Simulation summary

formula  space group  case  method  e²qQ/h for ⁶⁹Ga [MHz]  asymmetry of the EFG tensor  N↑ − N↓ in the atom's Voronoi cell [electrons]  PAW-sphere s spin population of the atom [electrons]  l = 1 component of the spin population in the atom's PAW sphere [electrons]
wurtzite gallium mononitride  P6_3mc, no. 186  substitutional Mn on the Ga site adjacent to substitutional Cd on the Ga site, charge +1, spin 1, about Cs symmetry, nucleus: Ga with 4 N at 1.92 to 2.01 Å, 3.22 Å from the atom with the most spin, mean of 2 alike  HSE06 hybrid DFT  29.0  0.24  0.009  0.003  0.006